DFT results

crystal, space group, functional, formation enthalpy [eV per atom]
CuPI5, P3, HSE06+D3, -0.06
Ta2Ir5Si, "P-4m2, no. 115", r2SCAN, -0.69